First-principles data

| formula | symmetry | system | theory | remark | result |
|---|---|---|---|---|---|
| (101) surface of α-cristobalite SiO2 bearing 2.4 trimethylsiloxy and 2.4 OH groups per square nanometer | - | C atom (in a molecule with no bond to the surface; bonded to 3 H and O; one of 3 alike) of intact adsorbed Si(nPr)(OMe)3, coverage 0.61 per nm² | r2SCAN ΔSCF on r2SCAN+rVV10 geometries | not checked against measurements; one of several forms of this termination | core-level C 1s binding-energy shift (relative to C bonded to 3 H and O in gaseous Si(nPr)(OMe)3, a mean over 3 such atoms) -0.93 eV; initial-state part of the C 1s shift (relative to C bonded to 3 H and O in gaseous Si(nPr)(OMe)3, a mean over 3 such atoms) 0.14 eV; final-state (screening) part of the C 1s shift (relative to C bonded to 3 H and O in gaseous Si(nPr)(OMe)3, a mean over 3 such atoms) -1.07 eV |
| 6-cation-layer (01-11) free-standing slab of La2O3 in the hexagonal P-3m1 phase | - | indexed on a 3.9 × 3.9 × 6.1 Å cell, 2×1 cell, with 3 × (O replaced by 2 F) on each face per 55 Å² cell | one-shot HSE06 on r2SCAN+rVV10 orbitals and geometries | this method missed its lab check; the k-mesh can miss a band edge | ionisation energy I from bulk E_v (mean of top and bottom faces) 7.26 eV |
| activated complex in the gas-phase abstraction reaction of Al(CH3)2Cl with atomic bromine that yields Al(CH2)(CH3)Cl and HBr | - | doublet path | ωB97X-D3(BJ) | - | breaking carbon–hydrogen bond distance 1.97 Å; Mayer bond order of the breaking C–H bond 0.12; length of the developing bromine–hydrogen bond 1.47 Å; MBO of the forming Br–H bond 0.83 |
| restructured a-Si3N4 with NH2 and NH | - | one impact of a neutral 35 eV Ar atom, incident along the normal, on a line that passes 1.12 Å from N 4.2 Å below the top and 0.41 Å from Si 5.2 Å below the top, slab at 0 K | r2SCAN molecular dynamics | one trajectory, not a mean; a learned potential made the glass | E_kin of the remaining atoms at the final time step (326 fs) 6.48 eV; potential energy change at the end of the simulation (326 fs) 6.98 eV; E_diss (damping into the surrounding solid, end of the 326 fs run) 19.17 eV |
| Si3H8 adsorbed on the Si-terminated TaSi2(10-12) surface precovered with 11.8 Si atoms/nm² | - | 1.53 nm² cell | rev-vdW-DF2 | this method missed its lab check on clean surfaces | surface binding energy of the adsorbate, E_b (negative if bound) -0.66 eV |
| bare θ-TaN(0001), ending in Ta | - | O atom (in C5HF6O2; bonded to C, and to 3 Ta of the surface; one of 2 alike) of reacted hexafluoroacetylacetone (enol) (split into C5HF6O2 (on Ta) and H (on Ta)), coverage 1.12 per nm² | PBEsol ΔSCF on r2SCAN+rVV10 geometries | its lab check passed, but had no case like this; the surface is metastable, as it has a lower form; other products may be lower | O 1s binding energy (referenced to the Fermi level, calibrated to one measured line) 532.78 eV |
| interstitial C near the interface of Al2O3 on 4H-SiC(0001) | - | 0.6 Å into the amorphous Al2O3 from interface 2, the C face, (000-1), of 4H-SiC against Al2O3, bonded to 1 C + 1 O at charge +2, bonded to 1 Al + 1 C + 1 O at charge -4 | r²SCAN | one site in one model; includes a wider rearrangement of the stack; not converged with the cell's size; the same calculation in HSE06 missed its lab check | trap energy E_T − E_V for the 0/-4 transition, with E_V of 4H-SiC 1.44 eV |
| aqueous-phase scission of the tin–oxygen bond in Sn(OH)2F-OSn(OH)3 (a molecular model for SnO2) by HF | - | 3 further explicit waters, etchant at 1 mol/L, a path on which the metal first binds the new group | LC-ωPBE-D3(BJ)/SMD//B3LYP-D4 | this method missed its lab check; the metal has fewer neighbors than in many solids, so may react far more easily than its film; the metal may hold too few waters; ωB97M-V's barriers on metals are below measured ones; forms with a further bridge, which can be much lower, were left out | overall free-energy barrier ΔG‡ (25 °C, largest climb from the reactants or any earlier minimum) 55.7 kJ mol⁻¹; log10 of the pseudo-first-order Eyring rate constant per bond in s⁻¹ at 25 °C and 1 mol/L etchant 3.0 |
| diffusion of the pair of substitutional As and a vacancy on Si sites along the (011) twin boundary in C54 TiSi2 | - | with a the shortest axis and c the longest | r²SCAN | not checked against measurements | migration activation energy E_a,m parallel to [100] 1.36 eV; migration activation energy E_a,m parallel to [01-1] 1.30 eV; migration barrier along the easiest direction, referenced to bulk 0.60 eV; migration barrier in the easiest direction minus the bulk's, plus the segregation energy 0.02 eV |
| TiAlN2 | I41/amd | Br migration by the interstitial mechanism, at rest Br takes a site of N and pushes that atom out, in the fastest direction, within the (001) plane | RPBE + harmonic transition-state theory on rescaled r2SCAN geometries and vibrations | not checked against measurements; the small cell strains the interstitial, raising its energy; the small cell strains the saddle, raising its energy; one saddle of the network is mostly a move of host atoms, with an assumed prefactor; a lower path may have been missed; most of the impurity would be trapped at vacancies, so a measured diffusivity would be lower | base-10 logarithm of the diffusivity D (m²/s) at 100 °C -56.9; base-10 logarithm of the diffusivity D (m²/s) at 400 °C -34.9; base-10 logarithm of the diffusivity D (m²/s) at 800 °C -24.8; activation energy for diffusion from the Arrhenius slope at 400 °C 3.65 eV; log10 D_0 (D_0 in m²/s, T = 400 °C) -7.6 |
| the aqueous equilibrium [Fe(C3H2O4)(H2O)4] + C3H2O4²⁻ ⇌ [Fe(C3H2O4)2(H2O)2]²⁻ + 2 H2O | - | ligand, in any protonation state: malonate | r2SCAN-D4/SMD//B3LYP-D4 with 12 explicit outer waters | the same calculation in ωB97M-V/SMD missed its lab check; the method's mean absolute error on like measurements is 2.9 log units | log stability constant (log₁₀ K) at 25 °C 5.0 |
| bond-breaking step Ir(CH2CHCH2)(CO)3* → Ir(CH2CHCH)(CO)3* + H* on oxygen-precovered iridium (111), 7.4 O nm⁻² | - | 1.61 nm² cell | rev-vdW-DF2 | this method missed its lab check on clean surfaces' barriers; the barrier may be far too high, as the path may not begin at the reactant's lowest pose | transition-state energy referenced to the vapor-phase reactant -1.25 eV |